{"compound": "amorphous HfO2 with 6.7 OH/nm²", "system": "reaction O-H* + InMe3 → O-InMe2* + CH4 (InMe3 = trimethylindium) at a full inhibitor layer of butanethiol (bound by BuSH + OH* → C4H9S* + H2O; 3.3 per nm²), less one molecule per cell,, 1.19 nm² cell, gas at 10 Pa", "method": "transition-state theory on ωB97M-V//r²SCAN+rVV10", "remark": "not checked against measurements; one patch of a glass that a learned potential made; with estimated vibrations", "log₁₀ of the net reaction rate per surface site (s⁻¹) at 150 °C, side reactions ignored": 0.3, "log₁₀ of the net reaction rate per surface site (s⁻¹) at 250 °C, side reactions ignored": -0.1, "log₁₀ of the net reaction rate per surface site (s⁻¹) at 350 °C, side reactions ignored": -0.3}